Computed values

When GeC (P-6m2) (-2% biaxial strain in the (0001) plane) is calculated with r²SCAN (remark: without LO-TO splitting), the top zone-centre optical mode is 925 cm^-1.
When tetragonal CaNiSn (P4/nmm, No. 129) is calculated with r2SCAN+rVV10, the atomic volume is 22.1 Å³ per atom.